(111)-oriented bixbyite Y2O3 with a clean surface, reaction YCl3(N2H4)2* + 3 H* (on O) → Y vacancy holding 3 H + YCl3(N2H4)2(g) at a top Y atom (originally bonded to 5 O), cell area 1.94 nm²
functional: r²SCAN+rVV10
remark: not checked against measurements; a state may be metastable
E_des of the etch product: 6.31 eV

diamond (111) (H-terminated apart from the reacting site), reaction H(g) + SiH3* → SiH2* + H2(g) (abstraction by a radical) at a surface C atom, H bonded to a neighbouring C, A = 0.88 nm² per cell
functional: HSE06-D3(BJ)//r²SCAN+rVV10
remark: r2SCAN+rVV10 missed its lab check on barriers
surface reaction barrier from the adsorbed reactant, E_act: -0.02 eV
ETS relative to separated reactants: -0.01 eV
reverse reaction barrier relative to the adsorbed product state: 0.75 eV
overall activation energy, largest rise from any state to a later one, with desorption included: 0.06 eV

diamond-cubic Ge [Fd-3m], Ga on Ge's site next to N on Ge's site, at the measured lattice, charge 0, atom: Ge with 1 N at 2.08 Å and 3 Ge at 2.50 to 2.52 Å, 2.1 Å from the defect
functional: r2SCAN meta-GGA
net Bader charge on Ge in the ground state: 0.39 e
Ge Bader charge variation ΔQ with respect to the perfect lattice: 0.39 e

gas-phase ligand exchange between RuOF4 and SiH2Cl2 to form RuOClF3 and SiH2ClF
functional: ωB97X-D3(BJ)
length of the reacting Ru–F bond in the first reactant: 1.83 Å
Mayer bond order of the reacting Ru-F bond in the first reactant: 0.83
net charge on the Ru atom in reactant 1 by Hirshfeld partitioning: 1.00 e
Si–Cl interatomic distance for the bond undergoing reaction in the second reactant: 2.04 Å
Mayer bond order of the second reactant's reacting silicon–chlorine bond: 1.18
Hirshfeld (stockholder) charge of silicon in the second reactant: 0.35 e

gallium(III) nitride, Fe–Sn complex (Fe_Ga–Sn_Ga), charge 0, spin 2, about Cs symmetry, nucleus: Ga with 4 N at 1.91 to 1.98 Å, 3.27 Å from the atom with the most spin, mean of 2 alike
functional: PBEsol on HSE06 geometries
CQ(⁶⁹Ga): 16.8 MHz
spin density integrated over the atom's Voronoi cell: 0.008 electrons

Si(GeH3)(OH)2-GeH3 + HO2⁻ reaction in aqueous solution (Si–Ge bond oxidation, SiGe cluster model), microsolvated with 1 extra H2O, 1 mol·L⁻¹ etchant, oxidation in several steps
functional: ωB97M-V/C-PCM//B3LYP-D4
remark: this method missed its lab check; with so few waters the separated reactants lie too high, so the etchant seems too reactive
reactant-complex free energy at 25 °C, referenced to the free reactants: -27.7 kJ/mol
ΔG‡(TS1) vs. separated reactants (Si–O formation, 25 °C): -6.8 kJ/mol
ΔG(separated reactants → intermediate adduct) at 25 °C: -42.4 kJ/mol
Gibbs free energy change from the free reactants to the second transition state (Ge–O bond forms as the Si–Ge and O–O bonds break and hydrogen is transferred) at 25 °C: -26.2 kJ/mol
Gibbs free energy of the product complex relative to the separated reactants at 25 °C: -493.3 kJ/mol

Aurivillius-phase SrBi2Ta2O9 [Cmc21], Li on Bi's site, with the pure elements as reservoirs
functional: r²SCAN with HSE06 band edges
remark: not checked against measurements
formation energy for EF in the middle of the band gap: 0.27 eV
defect charge state q (EF at midgap): -2 e

hexagonal pentatitanium trisilicide [P6_3/mcm], vanadium diffusion by exchange with a vacancy, replacing titanium, with a titanium-site vacancy as its partner
functional: PBEsol on r²SCAN geometries
remark: not checked against measurements; activation energies built on it missed their lab check
diffusion barrier along [001]: 3.08 eV
Em (3D), upper bound: 3.69 eV
energy of the highest solute–vacancy exchange transition state above the lowest-energy solute–vacancy pair: 2.31 eV

clean Ir(111), band of the C-H stretch of CH3 bonded to N (the highest in wavenumber of 3 such; 2 modes per cell) at the reacting site before the step NMe2* + H* → HNMe2 (earlier: HNMe2 dissociates at a bond to H), simulation cell of 1.0 nm²
functional: r²SCAN+rVV10
average length of the bonds undergoing the stretching vibration: 1.096 Å
Cartesian IFC between the bonded atoms in the bond direction: 28.9 eV/Å²

Al(CH3CH(CH2)CH3)3Cl* → Al(CH3CH(CH2)CH3)3* + Cl* on the Al/Ir-terminated IrAl(110) surface
functional: harmonic transition-state theory on rev-vdW-DF2
remark: this method missed its lab check on barriers; the saddle has no imaginary mode on a rigid slab; the barrier may be too low, as DFT didn't follow the whole path
log10(k_rev/s⁻¹) at 300 °C, per site at unit coverages: 6.2

gas-phase reaction HCl + SiH(OSiH3)3 → H2 + SiCl(OSiH3)3, second reactant: a molecular model of a hydride; surface modeled: silica
functional: ωB97X-D3(BJ)
298 K reaction entropy at 1 bar: -14.4 J/(mol K)

F⁻-induced cleavage of the Si-C bond of SiF3-CH2F in water (cluster model of an as-deposited or plasma-treated low-k film), 3 added explicit waters, c(etchant) = 1 mol/L, along the associative path
functional: ωB97M-V/C-PCM//B3LYP-D4
remark: this method missed its lab check
Gibbs free energy of activation ΔG‡ at 25 °C for the greatest climb from the reactants or any previously reached minimum: 114.7 kJ/mol
log10 of the reaction rate per bond in 1/s from the Eyring equation at 25 °C with 1 M etchant: -7.3

4H-silicon carbide, Ge–vacancy complex (Ge_Si–v_C), most stable configuration of each charge state
functional: HSE06 hybrid DFT
remark: not checked against measurements
(0/+) charge transition level above the VBM: 1.73 eV
pressure coefficient of ε(+1/0) − EV: -4 meV/GPa
pressure coefficient of the (+1/0) transition level relative to the conduction band, as depth below the CBM: 7 meV/GPa

near-interface V_Si at SiO2/4H-SiC(1-100), at a depth of 2.8 Å in the 4H-SiC from interface 1, site bound to 4 C
functional: HSE06 hybrid DFT
remark: one site in one model
total spin magnetic moment (q = -2): 2 Bohr magnetons
smallest C-C interatomic distance across the vacant site (charge state -2): 3.28 Å
Hirshfeld spin moment of the C atom carrying the most spin, charge state -2: 0.55 Bohr magnetons

amorphous mixed oxide of indium, gallium and zinc in the atomic proportions 1:3:2, metal with a share of the trapped electrons at an O vacancy (charge 0)
functional: HSE06 on r²SCAN geometries
remark: such values missed their lab check; a learned potential made the glass; some sites include a lasting rearrangement of the glass
site-averaged magnitude of the ⁶⁷Zn NMR quadrupolar coupling C_Q (7 such Zn sites): 22.5 MHz
unsigned ⁶⁷Zn QCC (C_Q), min. over 7 Zn sites: 13.4 MHz
⁶⁷Zn C_Q magnitude (max of 7 Zn sites): 37.3 MHz
1σ width of the distribution of zinc-67 quadrupolar coupling (C_Q) magnitudes over 7 Zn sites: 8.0 MHz
site-averaged magnitude of the ⁷¹Ga NMR quadrupolar coupling C_Q (35 such Ga sites): 19.5 MHz
minimum absolute ⁷¹Ga quadrupolar coupling constant C_Q among 35 sites where that atom is Ga: 5.8 MHz

heavily chlorine-doped ZnSe (F-43m, 1.4×10²¹ dopant atoms/cm³ on 6.25% of the selenium sites), periodic dopants in the neutral charge state, lattice vectors of the r2SCAN-relaxed undoped host, spin-orbit effects omitted
functional: TASK on r²SCAN geometries
remark: the same calculation in HSE06 missed its lab check
absorption-edge blueshift of the pristine host in the rigid-band approximation (RBA) at equivalent electron doping: 1.339 eV
Drude effective mass of the dopant-free host with as many conduction electrons, modelled with rigid bands: 0.431 mₑ
unscreened ħω_p (undoped host, rigid bands, same electron concentration): 2.10 eV